HSE06 on r²SCAN geometries predicts that an O atom (bonded to 2 In and 1 Ga at 1.94 to 2.13 Å) in amorphous multicomponent oxide with In, Ga and Zn cations in a mole ratio of 4:1:1 (melt-quench model no. 5, without defects) (remark: such values missed their lab check; a learned potential made the glass) has an electric quadrupole coupling constant C_Q of the O-17 nucleus of 6.09 MHz.
r²SCAN+rVV10 gives CF4 adsorbed on Si(111), with one Cl on each top Si atom (coverage 0.87 per nm², intact) an adsorption-induced deformation energy of the surface of 0.00 eV, a deformation energy of the adsorbate of 0.00 eV, an interaction energy of the strained adsorbate and surface in the distortion/interaction analysis of -0.16 eV, a nonlocal correlation contribution to the adsorption energy (dispersion) of -0.11 eV, an adsorption ΔZPE of 0.01 eV and a highest harmonic wavenumber of the adsorbate of 1240 cm^-1.
DFT-r2SCAN gives an O atom (bonded to 1 In, 1 Ga and 1 Zn; 3.79 Å from the defect) at interstitial H (charge -1; as a hydroxyl; nearest metals Ga at 2.4 Å, Ga at 2.4 Å, Zn at 2.6 Å, Ga at 3.2 Å and Ga at 3.3 Å) in a-InGaZnO4 cooled at a rate of 3 × 10¹² K/s (remark: not checked against measurements; a learned potential made the glass; it may ionize in a larger cell; metals trap two of the electrons, and in HSE06 such forms are almost never as stable as charge +1; without the cell's charged background, about 0.2 eV higher per unit of positive charge; with the core hole its sign may differ) an O 1s binding energy shift without final-state effects, relative to the O average in the defect-free film of -0.09 eV and an O 1s binding energy shift without final-state effects, relative to the same atom in the absence of the defect of 0.20 eV.
RPBE//r²SCAN+rVV10 predicts that the reaction MoO2Cl2 → MoO2Cl* + Cl* (dissociative adsorption) on Mo(110)-(2×1)-O surface (0.5 ML, threefold hollow sites) (slab model with a 1.12 nm² lateral cell) (remark: r2SCAN+rVV10 missed its lab check on barriers; a lower path may exist; a structure isn't fully relaxed; its electronic state is in doubt; other bonds change too; the path was followed in a higher electronic state) has a reaction barrier referenced to the starting point of the path of 0.57 eV.
r²SCAN on HSE06 geometries predicts that the Fe–Zn complex (FeGa–ZnGa) in β-Ga2O3 (C2/m) (charge 0, spin 2, on the Ga site with 4 O at a mean 1.84 Å and the Ga site with 6 O at a mean 2.00 Å, about C1 symmetry, nucleus: O with 3 Ga at 1.88 to 2.12 Å and 1 Fe at 1.99 Å, 1.99 Å from the atom with the most spin) has an eQV_zz/h at the ¹⁷O nucleus of 2.13 MHz and a spin density integrated over the atom's Voronoi cell of 0.041 electrons.
PBEsol ΔSCF on r²SCAN+rVV10 geometries gives a C atom (in C3H9O3Si; bonded to 3 H and Si; one of 2 alike) of the adsorbed product of the step O-SiMe3* + O3 → O-SiMe2(OOOMe)* (earlier: SiMe3(NMe2) binds at O-H and loses NMe2 as HNMe2) on (101) surface of α-cristobalite SiO2 with a single-silanol density of 4.9 nm⁻² (adsorbate coverage of 0.61 per nm²) (remark: not checked against measurements; the product may have lower forms) a C 1s core-level shift relative to C bonded to 3 H and one Si in gas-phase SiMe3(NMe2) of 0.15 eV.
r²SCAN+rVV10 gives a Hf atom (in C12H33HfN4; bonded to 4 N, and to 2 O of the surface) of reacted Hf(NEtMe)4 (turned into C12H33HfN4 (with H from the slab, on O)) on OH-terminated amorphous HfO2 (6.7 OH nm⁻²) (adsorbate coverage of 0.42 per nm²) (remark: one small patch, and a learned potential made the glass; other products may be lower) a minimum Hf–N bond length of 2.07 Å, a longest Hf-N bond distance of 2.59 Å, a length of the shortest bond from hafnium to surface oxygen of 2.14 Å, a length of the longest bond from hafnium to surface oxygen of 2.29 Å and a vertical distance above the highest heavy atom of the adsorbate-free surface of 1.2 Å.
DFT-HSE06 predicts that the Ca–H complex (Ca_Al–H_i) in α-Al2O3 (R-3c) (charge -1, spin 1/2, about C1 symmetry, nucleus: Ca with 6 O at 2.07 to 2.29 Å, part of the defect, 2.71 Å from the atom with the most spin) (remark: this charge is never the stable one; the isotropic part lacks core polarization) has an isotropic ⁴³Ca hyperfine coupling a of 1.33 MHz and an anisotropic ⁴³Ca hyperfine constant b (A∥ = a + 2b) of -0.12 MHz.
HSE06 on r²SCAN geometries gives a Zn atom (bonded to 4 O; 3.45 Å from the defect) at interstitial H (charge +1; as a hydroxyl; nearest metals Ga at 2.5 Å, Zn at 2.6 Å, Zn at 2.7 Å, Ga at 2.8 Å and Zn at 3.0 Å) in amorphous ternary oxide containing gallium and zinc in a mole ratio of 1 to 2 (remark: such values missed their lab check; a learned potential made the glass; includes a lasting rearrangement of the glass) a ⁶⁷Zn quadrupolar coupling constant C_Q of -17.6 MHz.
HSE06 ΔSCF predicts that an N atom (bonded to 3 Si at 1.72 to 1.91 Å; 1.9 Å from the defect's centre; 5.0 Å into the amorphous Si3N4 from the other interface) at a Si dangling bond (backed by three N) (charge -1; 6.9 Å into the amorphous Si3N4 from the interface) in a stack of SiO2 on Si3N4 (remark: atoms' shifts narrowly missed their lab check; one small model of the interface) has a change in the same atom's N 1s binding energy on introducing the defect of -1.46 eV.
r²SCAN+rVV10 predicts that rock salt Al0.75Sc0.25N with Ca on 2.08% of the cation sites and O on 2.08% of the anion sites (stress-free, one quasi-random Al35Sc12CaN47O cell) (remark: not checked against measurements) has a lattice parameter a of 4.188 Å.
TASK predicts that P on Si's site near the interface of HfO2/SiO2 on Si(001) (2.1 Å into the Si from interface 1, the upper (001) face of Si against SiO2) (remark: one site in one model; includes a wider rearrangement of the stack; the same calculation in HSE06 missed its lab check) has an E_t − E_v (+1/0), Si of 0.43 eV.